Computed values

1. a-HfO2 with OH coverage of 6.7 nm⁻², F atom (bonded to S; F-S 1.57 Å; one of 2 alike) of intact adsorbed SF4, coverage 0.84 per nm²: r2SCAN ΔSCF on r2SCAN+rVV10 geometries (remark: not checked against measurements; one small patch, and a learned potential made the glass; less sure, as electrons probably drifted into a level that the hole pulls down) core-level F 1s binding-energy shift (relative to F bonded to S in gaseous SF4, F-S 1.56 Å) -2.11 eV, final-state (screening) part of the F 1s shift (relative to F bonded to S in gaseous SF4, F-S 1.56 Å) -1.93 eV